DFT results

Calculations on La2CdAl3 (Pmm2) with DFT (r2SCAN) yield a density of 5.24 g/cm³, an energy above competing phases of 31 meV/atom, a cohesive energy of 3.76 eV/atom and a states at Fermi level of 0.31 per eV per atom.
Calculations on Mo5O2F13 (Cmmm, no. 65) with DFT (r2SCAN) yield a density of 3.85 g/cm³, an energy above competing phases of 34 meV/atom, a cohesive energy of 4.78 eV/atom and a states at Fermi level of 0.17 per eV per atom.